First-principles data

- CrB-type SrGe: DFT (r2SCAN) formation energy -0.7 eV/atom
- Cd₄ZnO₅ in R3m: DFT (r2SCAN) bulk modulus B0 111 GPa
- layered LiCoO₂ in R3̄m: DFT (r2SCAN) ρ_calc 5.12 g/cm3, E_compound − E_competing phases -52 meV/atom, cohesion energy 4.75 eV/atom [measured: density 5.05 g/cm³ (layered rhombohedral)]
- TiC in P6₃/mmc, Cu in dilute solid solution: DFT (r2SCAN) enthalpy of solution of Cu 2.23 eV, ΔH_sol(Cu) at saturation 2.23 eV, ΔV per Cu atom 8.7 Å3, heat of solution at saturation minus that from the element 0.00 eV
- Zr4WC5 in C2/m, neutral C vacancy: DFT (r2SCAN) vacancy formation energy of the most electronegative element 0.35 eV, ΔM_tot per vacancy 0.00 μ_B
- Hf₇Sn₂N₆ in P6̄m2: DFT (r2SCAN) area-averaged γ of the equilibrium crystal shape (ECS) 0.77 J/m², percentage area of the main crystallographic form in the equilibrium habit 69 %, flatness of the Wulff construction 4, elongation of the equilibrium morphology 1, sphericity of the Wulff shape 0.65, formation energy of a 5 nm nanoparticle -1.398 eV/atom
- Ta₅Cr₂C₅ in I4/mmm, non-spin-polarized: DFT (r2SCAN) ρ_calc 13.09 g/cm3, cohesion energy 7.60 eV/atom, density of states at the Fermi energy 0.441 per eV per atom
- Be₁₉Sn₃Ge₂₀P₃₈ in P2, (111̄) surface plane: DFT (r2SCAN) (remark: may be polar) surface energy 1.1 J/m²